Calculated properties

| Compound | System | Functional | Remark | Decadic logarithm of the reactive sticking coefficient at 300 °C in the absence of blocking by the layer |
|---|---|---|---|---|
| reaction Cu(hfac)(cod)* → Cu(cod)* + hfac* on Al-terminated θ-CuAl2(001) precovered with 1.6 hfac per nm² | 1.83 nm² cell, cod: 1,5-cyclooctadiene, hfac: hexafluoroacetylacetonate | harmonic transition-state theory on r2SCAN+rVV10//rev-vdW-DF2 | the same calculation in rev-vdW-DF2 missed its lab check on clean surfaces' barriers; the barrier may be far too high, as the path may not begin at the reactant's lowest pose; the surface itself rearranges; the layer rearranges into a higher form than its reference, and a lower one may exist; may be too fast, as any rise to the separated fragments isn't counted | 0.0 |